DFT results

NbGaS₄, two-dimensional crystal / DFT-PBE / work function: 6.0 eV
V₂Se₂Te, two-dimensional crystal / DFT-PBE (remark: doubtful) / work function: 5.0 eV
VZrS₄, two-dimensional crystal / DFT (LDA) / work function: 5.9 eV
HfNbSe4, sheet / PBEsol+SOC / work function: 5.0 eV
NbTeSe, two-dimensional crystal / DFT (LDA) / work function: 5.5 eV
Sn2ZrTe4Se2, sheet / DFT (LDA) (remark: doubtful) / work function: 5.6 eV
Fe₂AsCl, two-dimensional crystal, εxx = +1.6%, other strain components zero, x ∥ shortest lattice vector / DFT-PBEsol (remark: doubtful) / work function: 5.3 eV
SnHfTe₄, two-dimensional crystal / DFT-PBEsol / work function: 5.2 eV
manganese phosphorus triselenide, two-dimensional crystal / DFT (LDA) (remark: not the ground state) / work function: 4.9 eV
TaS2, sheet / DFT-PBEsol / work function: 5.1 eV
ZnSiS3, sheet / DFT-PBE (remark: doubtful) / work function: 5.3 eV
SnSeTe, two-dimensional crystal / rSCAN (remark: doubtful) / work function: 5.6 eV